With MS2, we obtain for In$_2$VPO$_8$ (Amm2) (remark: doubtful: it includes the strain energy of another functional's geometry) an InVO$_4$–InPO$_4$ mixing energy (Cmcm endmembers as reference) of 15.50 meV atom⁻¹.